First-principles data

rev-vdW-DF2 run on triclinic Pt₅S₂Se₆Te₂ (space group P1, #1), point defect Bi_Te (site 1 of 2), 1 out of 4 (remark: doubtful: it includes the strain energy of another functional's geometry) finished: substitution energy = 0.41 eV
MS0 run on BaLaPd2Ga2 (space group P-3m1), Au substituting for Pd, 1 in 8 (remark: doubtful: it includes the strain energy of another functional's geometry) finished: substitution energy = -0.11 eV
LDA run on 2H-silver aluminate, point defect Au_Al, 1 out of 8 finished: substitution energy = 10.01 eV
SevenNet-0 (machine-learned potential) run on Zn3Ta2O8 (space group C2/c), S substituting for O (site 4 of 4), 1 in 16 finished: substitution energy = 2.82 eV
r2SCAN run on trigonal Ag₅Pb₂O₆ (space group P3̄1m, #162), point defect Cl_O, 1 out of 12 (remark: doubtful: two programs disagree under PBEsol) finished: substitution energy = 0.63 eV
SevenNet-l3i5 (machine-learned potential) run on hexagonal InGaO3 (space group P63/mmc), Al substituting for In, 1 in 8 finished: substitution energy = -2.81 eV
PBEsol run on cubic Hf₃TiO₈ (space group P4̄3m, #215), point defect P_O (3-fold site), 1 out of 16 finished: substitution energy = 8.48 eV
PBEsol run on Li2SrSnSe4 (space group I-42m), Cd substituting for Li, 1 in 8 finished: substitution energy = 2.33 eV
LAK run on zinc-blende gallium antimonide (space group F4̄3m, #216), point defect P_Sb, 1 out of 16 (remark: doubtful: it includes the strain energy of another functional's geometry) finished: substitution energy = -0.12 eV
HSE06 run on Ag2ZnI4 (space group Pmn21), Ga substituting for Zn, 1 in 4 finished: substitution energy = 1.37 eV
MS-B86bl run on trigonal TiMo₃S₅Se₃ (space group P3m1, #156), point defect P_Se (site 3 of 3), 1 out of 9 (remark: doubtful: it includes the strain energy of another functional's geometry) finished: substitution energy = 1.38 eV
PBEsol run on monoclinic Sn₃Ge₁₃ (space group Cm, #8), point defect Sb_Sn (site 1 of 3), 1 out of 6 (remark: doubtful) finished: substitution energy = 0.16 eV
r2SCAN+SOC run on tetragonal LaTiPO (space group P4/nmm, #129), point defect Zr_La, 1 out of 8 finished: substitution energy = 1.28 eV
r2SCAN run on Pd9Sn2Bi (space group P4/mmm), Al substituting for Sn, 1 in 4 finished: substitution energy = -0.61 eV
r2SCAN+SOC run on cubic CaLaPdCu (space group F4̄3m, #216), point defect Ba_La, 1 out of 8 (remark: doubtful) finished: substitution energy = 0.75 eV
MACE-MPA-0 (machine-learned potential) run on triclinic In₂AlSb₃ (space group P1, #1), point defect Ge_Al, 1 out of 6 finished: substitution energy = 0.06 eV